Computed values

Ra₃Sr₃Se₂O₄ (P1̄), in the Ra₃Sr₃S₂O₄ lattice by HSE06 hybrid DFT → calculated band gap 2.8 eV
ordered Sc₀.₅Al₀.₅N (Pmmn) by r2SCAN meta-GGA → lowest optical-branch frequency at the BZ center (negative for an imaginary mode) 122.8 cm-1, direction-averaged lattice contribution to the thermal conductivity at 300 K 11.40 W/m-K, average lattice thermal conductivity of the isotopically pure crystal at 300 K 11.41 W/m-K
EuRhGa (P4/nmm) by DFT (PBEsol) → density of electronic states g(E) within roughly 0.2 eV on either side of the Fermi level 1.429 states/eV per atom, spin polarisation in the vicinity of the Fermi level 82.98 %, shear modulus (VRH average) 29.16 GPa, Hill Young's modulus E_H 75.41 GPa, elastic constant C11 109.1 GPa, elastic constant C12 46.73 GPa
Rb₂LiSb (F4̄3m) by DFT-LDA → calculated E_g (direct) 0.934 eV
Pb3Ge5 (Amm2) by PET-OMat-S (machine-learned potential) (remark: doubtful: it relaxed to a cell whose proportions differ from the given one's by over 8%) → enthalpy of formation 0.2 eV/atom
Li₂ScYSe₄ (P2/m) by DFT (PBEsol) (remark: doubtful) → static k value 21
RbLi₂BiBrCl₅ (P1) by DD-r2SCANH → calculated band gap 6.3 eV
SnSiGe₃O₉ (C2) by HISS (remark: doubtful: the cell and its end members may not have kept one structure) → ΔH_mix relative to SnGe₄O₉ (C2) and SnSi₄O₉ (C2) 25.88 meV atom⁻¹
NbPd₂ (Immm) by optB88-vdW → density of electronic states g(E) within roughly 0.2 eV on either side of the Fermi level 0.613 states/eV per atom, avg. Fermi velocity v_F 5.533 10⁵ m/s
K₃In₂I₅ (I4/mmm) by mBEEF → directional harmonic mean hole mass ⟨1/m_h*⟩⁻¹ 0.483 m_0
SrGeBr (R-3m) by PET-MAD-S 1.6 (machine-learned potential) → shear modulus (VRH average) 11.04 GPa, Hill Young's modulus E_H 27.75 GPa, elastic constant C11 55.29 GPa, elastic constant C12 19.18 GPa, elastic constant C13 8.52 GPa, elastic constant C33 18.16 GPa
Ta₂NbHfN₄ (Pmm2) by r2SCAN meta-GGA → volume per atom 11 Å3/atom
ScGa₄AlP₆ (P3m1) by DFT (PBEsol) → enthalpy of formation -0.5 eV/atom
Pt3RhCu2Al6 (I4mm), -1% biaxial strain in the (001) plane by PET-OMat-S (machine-learned potential) (remark: without LO-TO splitting) → highest Γ-point phonon frequency 327 cm-1
Sc₆Sn₂SiTe₃ (C2/m) by DFT (PBEsol) → density of electronic states g(E) within roughly 0.4 eV on either side of the Fermi level 0.345 states/eV per atom
MnS (I4̄m2) by DFT (PBEsol) → net spin moment 0.0 μB/atom
BeO (F4̄3m) by PBEsol on HSE06 bands + spin-orbit coupling → spherically averaged electron mobility μ_n (300 K) 858.3 cm² V⁻¹ s⁻¹, mean μ_e in the strained plane at 300 K 858.3 cm² V⁻¹ s⁻¹, mobility of electrons along the normal to the strained plane at T = 300 K 858.3 cm² V⁻¹ s⁻¹
ordered ScP₀.₂₅As₀.₇₅ (Cmmm), under uniaxial strain of -1.5% in the [010] direction by HSE06 hybrid DFT → calculated band gap 0.0 eV
Y₅Ag (P4/mmm) by SevenNet-0 (machine-learned potential) → shear modulus (VRH average) 7.78 GPa, Hill Young's modulus E_H 22.17 GPa, elastic constant C11 62.42 GPa, elastic constant C12 45.39 GPa, elastic constant C13 41.02 GPa, elastic constant C33 60.74 GPa
Sr2IrRuFe2Si4 (C222) by HSEsol → density of electronic states g(E) within roughly 0.2 eV on either side of the Fermi level 0.262 states/eV per atom, spin polarisation in the vicinity of the Fermi level 6.09 %
ZrNi2Si2 (I4/mmm) by PET-OMat-S (machine-learned potential) (remark: without LO-TO splitting) → highest Γ-point phonon frequency 485 cm-1
CaGa₂Te₄ (P4̄2m) by AK13 → mean electronic dielectric constant ε_∞ 5.526, directionally averaged long-wavelength refractive index 2.351
NaCN (Pnma) by r2SCAN meta-GGA → enthalpy of formation -0.3 eV/atom; vs expt.: NaCN (cubic, Fm-3m): formation enthalpy -87.49 kJ/mol
pyrite-type PtN₂ by DFT (PBEsol) → lowest optical-branch frequency at the BZ center (negative for an imaginary mode) 179.3 cm-1, mean electronic dielectric constant ε_∞ 18.28, directionally averaged long-wavelength refractive index 4.275, optical anisotropy Δn (n_e − n_o) 0.000
V₆Mo₃ZnW₂ (Immm) by MACE-MPA-0 (machine-learned potential) → lowest optical-branch frequency at the BZ center (negative for an imaginary mode) 124.0 cm-1
Pd₃Cu₂ (R3̄m), at 8 gigapascals by DFT (PBEsol) (remark: without LO-TO splitting) → highest Γ-point phonon frequency 273 cm-1
ordered Cd₀.₃₇₅Mg₀.₆₂₅S₀.₇₅Se₀.₂₅ (P3m1) by DFT (PBEsol) → lowest optical-branch frequency at the BZ center (negative for an imaginary mode) 22.32 cm-1
Ga₂AlBSb₄ (P3m1), +1% equibiaxial strain in (0001) by OFR2 → density of electronic states g(E) within roughly 0.2 eV on either side of the Fermi level 0.044 states/eV per atom, E_strain 1.711 meV atom⁻¹, mean biaxial stress (tension positive) 1.252 GPa
K₂SbO₃F (I4mm) by r2SCAN+D3(BJ) (remark: doubtful: it includes the strain energy of another functional's geometry) → enthalpy of formation -2.1 eV/atom
In₆WO₁₂ (R3̄), under uniaxial strain of -2.4% in the [0001] direction by DFT (PBEsol) (remark: without LO-TO splitting) → highest Γ-point phonon frequency 818 cm-1
ordered Ti₄FeZn₀.₅Cd₀.₅ (I4/mmm), +1.5% axial strain along [001] at fixed cross-section by r2SCAN meta-GGA → lowest optical-branch frequency at the BZ center (negative for an imaginary mode) 104.0 cm-1
SiS₂ (Pna2₁) by rev-vdW-DF2 → relative energy E_rel (reference: I4̄2d structure) 24.99 meV atom⁻¹